Q: What does harmonic transition-state theory on RPBE//rev-vdW-DF2 give for the surface reaction CH3N(CH)CH2(ads) + O(ads) → CH3N(CH)CH(ads) + OH(ads) on Mo(110)?
A: The log10 of the forward rate constant in s⁻¹ (200 °C, per site at unit coverages) is -1.4, the log10 of the forward rate constant in s⁻¹ (300 °C, per site at unit coverages) is 1.1, the log10 of the forward rate constant in s⁻¹ (400 °C, per site at unit coverages) is 2.9 and the log10 of the backward rate constant in s⁻¹ (300 °C, per site at unit coverages) is 7.6.

Q: What does harmonic transition-state theory on r2SCAN+rVV10//rev-vdW-DF2 give for ring opening of adsorbed cyclo[CCHCHCHCH] to CHCHCHCCH* on Ru(10-11) (remark: the same calculation in rev-vdW-DF2 missed its lab check on barriers)?
A: The log10 of the forward rate constant in s⁻¹ (200 °C) is 8.2, the log10 of the forward rate constant in s⁻¹ (300 °C) is 9.1, the log10 of the forward rate constant in s⁻¹ (400 °C) is 9.7 and the log10 of the backward rate constant in s⁻¹ (300 °C) is 3.6.